We ran LDA on r2SCAN+rVV10 geometries on an unsupported 8-cation-layer (101) slab cleaved from ferroelectric o-ZrO₂ (Pca21) (c as the polar axis, uptake of 1 H₂O per surface in a 37 Å² cell) (remark: not checked against measurements) and found that its energy of the parent bulk crystal relative to the bulk monoclinic (P21/c) phase is 40.1 meV per cation.
We ran r2SCAN+rVV10 on a free-standing (111) film of 5 cation layers cut from polar orthorhombic (Pca21) HfO2 (polar axis c, with 1 H2O taken up on each face per 45 Å² cell) (remark: not checked against measurements) and found that its energy of the parent bulk crystal relative to the bulk monoclinic (P21/c) phase is 44.8 meV per cation.